Calculated properties

1. clean rutile GeO2(110), ordered monolayer of the alcohol C4H10O (R-OH → RO* + H*, R = butyl, H* on a surface anion), molecular coverage 4.2 nm⁻², 3 per periodic cell: rev-vdW-DF2 (remark: sensitive to the slab's thickness; protons moved, so the layer isn't quite the equation's product) gauche defect count of the molecular tails 0 per cell, average number of bonds between adsorbate and surface, N_b 1 per molecule, average O(molecule)–Ge(surface) bond distance 1.93 Å
2. bare Ni(111) substrate, ordered monolayer of the amine C10H6F17N (R-NH2 → RNH2*, R = 1H,1H,2H,2H-perfluorodecyl), molecular coverage 3.21 nm⁻², 1 per periodic cell: rev-vdW-DF2 gauche defect count of the molecular tails 0 per cell, average number of bonds between adsorbate and surface, N_b 1 per molecule, adsorbate–substrate bond distance r(N–Ni) 2.03 Å
3. bare hex-La2O3(0001), ordered monolayer of the carboxylic acid C11H5F17O2 (R-COOH → RCOO* + H*, R = 1H,1H,2H,2H-perfluorodecyl, H* on a surface anion), molecular coverage 3.74 nm⁻², 2 per periodic cell: rev-vdW-DF2 (remark: includes a rearrangement of the surface) gauche defect count of the molecular tails 0 per cell, average number of bonds between adsorbate and surface, N_b 4 per molecule, average O(molecule)–La(surface) bond distance 2.79 Å
4. bare α-Al2O3(1-102), ordered monolayer of the phosphonic acid C18H39O3P (R-PO(OH)2 → RPO3H* + H*, R = octadecyl, H* on a surface anion), 2.74 molecules per nm², 2 per cell: rev-vdW-DF2 (remark: protons moved, so the layer isn't quite the equation's product) gauche defect count of the molecular tails 0 per cell, average number of bonds between adsorbate and surface, N_b 2 per molecule, average O(molecule)–Al(surface) bond distance 1.83 Å
5. bare Au(111) substrate, ordered monolayer of the sulfonic acid C12H26O3S (R-SO3H → RSO3* + ½ H2, R = dodecyl), molecular coverage 3.92 nm⁻², 2 per periodic cell: rev-vdW-DF2 (remark: without the herringbone reconstruction) gauche defect count of the molecular tails 0 per cell, average number of bonds between adsorbate and surface, N_b 2 per molecule, average O(molecule)–Au(surface) bond distance 2.31 Å
6. bare Ir(111) substrate, ordered monolayer of the sulfonic acid C18H38O3S (R-SO3H → RSO3* + ½ H2, R = octadecyl), molecular coverage 5.24 nm⁻², 1 per periodic cell: rev-vdW-DF2 gauche defect count of the molecular tails 0 per cell, average number of bonds between adsorbate and surface, N_b 3 per molecule, average O(molecule)–Ir(surface) bond distance 2.27 Å
7. bare Ag(111) substrate, ordered monolayer of the amine C12H27N (R-NH2 → RNH2*, R = dodecyl), molecular coverage 5.56 nm⁻², 2 per periodic cell: rev-vdW-DF2 (remark: not every molecule is bonded to the surface) gauche defect count of the molecular tails 0 per cell, average number of bonds between adsorbate and surface, N_b 0.5 per molecule, adsorbate–substrate bond distance r(N–Ag) 2.40 Å
8. pristine (-111) facet of monoclinic-phase ZrO2, ordered monolayer of the carboxylic acid C7H5F9O2 (R-COOH → RCOO* + H*, R = 1H,1H,2H,2H-perfluorohexyl, H* on a surface anion), molecular coverage 2.25 nm⁻², 1 per periodic cell: rev-vdW-DF2 gauche defect count of the molecular tails 0 per cell, average number of bonds between adsorbate and surface, N_b 2 per molecule, average O(molecule)–Zr(surface) bond distance 2.21 Å